In2GaSb2As (Imm2), (010) surface, 13.3 Å film by r²SCAN+D4 -> CBM depth below vacuum 4.3 eV
BiSbSe₃ (R3m), sheet, 1 monolayer by DFT (LDA) (remark: doubtful) -> CBM depth below vacuum 5.2 eV
AlAsIn₂P₂(112̄0) slab (P3m1), d_slab = 6.2 Å by DFT (LDA) -> CBM depth below vacuum 4.8 eV
In₂S₂Se(100) slab (C2), d_slab = 9.9 Å by PBEsol+D3(BJ) -> CBM depth below vacuum 5.0 eV
stishovite (O₂Si), (110) facet, d_slab = 8.9 Å by DFT (PBEsol) -> CBM depth below vacuum 4.2 eV [experiment: O2Si (amorphous): electron affinity 0.9 eV (298 K)]
ordered Mg₀.₂₅Zn₀.₇₅O(112̄0) slab (P3m1), d_slab = 8.1 Å by DFT (r2SCAN) -> CBM depth below vacuum 3.9 eV
Se₂Si(110) slab (I4̄2d), d_slab = 8.5 Å by HSE06@PBE -> CBM depth below vacuum 4.0 eV
ordered Hf₀.₅Zr₀.₅Se₂, sheet by DFT (r2SCAN) -> CBM depth below vacuum 5.0 eV